DFT results

Formula; Space group; Theory; Density of states within about 0.4 eV of the Fermi level [states/eV per atom]
In₆Al₇; R3̄m; r2SCAN+SOC; 0.384